Fe2Mn5H13 (space group R3), u: 5.0, double counting: fixed, bands: r2scan, kelvin: 600; r²SCAN+DMFT at 600 K with U = 5 eV and a fixed double counting, paramagnetic, with an assumed rate for phonons; paramagnetic-state electrical resistivity at 600 K from dynamical mean-field theory 802 uOhm cm; Seebeck coefficient S of the paramagnetic phase at T = 600 K from DMFT -103 μV/K
NaAl(CN2)2 (space group C2/m), (111) surface; r2SCAN meta-GGA; E_surf 0.3 J/m2
Be4Ba3Si4B4O21 (space group P21); G0W0 from r²SCAN (with r²SCAN's spin-orbit coupling added); calculated smallest direct gap from G0W0 with spin-orbit coupling 9.45 eV; calculated G0W0+SOC direct–fundamental gap difference 0.18 eV
Mg2Ni3O5 (space group P21/m); r²SCAN+U; crystal density 5.49 g/cm³; energy relative to the most stable decomposition products 33 meV per atom